Computed values

Within PBE+D3(BJ), a sheet of Hf3S3Te2Se (P31m) (2 layers) (remark: doubtful) is found to have an electron affinity of 4.77 eV.
A sheet of Al₅InSe₄S₂ was studied in HSE06@PBE (remark: doubtful), where its electron affinity equals 3.37 eV.
A (010) film of PbTe (lead telluride) (thickness of about 8 Å, with substitution of the outermost Te by Se) was studied in DFT-LDA, where its electron affinity equals 4.59 eV.
Within HSE06@PBE, a sheet of monoclinic germanium arsenide (2-layer) is found to have an electron affinity of 3.61 eV.